Computed values

| crystal | case | method | remark | result |
|---|---|---|---|---|
| Si(100)-(2×1), with one OH and one H on each dimer, and every OH on the same side of the row | etch step (*Si)2(*SiH)Si(OH) + HF(g) + HF(g) → (*Si)(*SiH)SiF(OH) + *SiH + HF(g) (HF breaking the Si-Si back bond, with a second HF as the proton's relay), 1.18 nm² cell | transition-state theory on RPBE//r2SCAN+rVV10 | r2SCAN+rVV10 missed its lab check on barriers | log10 of the rate constant (s⁻¹) from the adsorbed state at 25 °C -13.3; log10 of the rate constant (s⁻¹) from the adsorbed state at 250 °C -1.8; log10 of the rate constant (s⁻¹) from the adsorbed state at 600 °C 4.4 |
| amorphous SiO2 with a surface OH density of 4.1 nm⁻² | reaction O-H* + Si2H6 → O-SiH2(SiH3)* + H2 (first ligand exchange), 1.45 nm² cell | transition-state theory on HSE06-D3(BJ)//r2SCAN+rVV10 with a ωB97M-V cluster correction | r2SCAN+rVV10 missed its lab check on barriers; one patch of a glass that a learned potential made | log10 of the rate constant (s⁻¹) for reaction from the adsorbed state at 300 °C -4.2; log10 of the rate constant (s⁻¹) for reaction from the adsorbed state at 400 °C -2.0 |
| unrelaxed (coherent) Si0.5Ge0.5(001)-(2×1) layer with the in-plane lattice of Si, −2.0% strain, H-terminated surface | reaction H* + H* → H2(g) (recombinative desorption) at the two atoms of one dimer (Si-H and Ge-H), 2.36 nm² cell | transition-state theory on HSE06-D3(BJ)//r2SCAN+rVV10 with a ωB97M-V cluster correction | r2SCAN+rVV10 missed its lab check on barriers; a higher saddle may lie on the way; one random arrangement of the alloy; other bonds change too; the surface rearranged as it relaxed | log10 of the rate constant in s⁻¹ at 400 °C -4.3; log10 of the rate constant in s⁻¹ at 600 °C -0.2; log10 of the rate constant in s⁻¹ at 800 °C 2.4; log10 of the rate constant in s⁻¹ at 1000 °C 4.2 |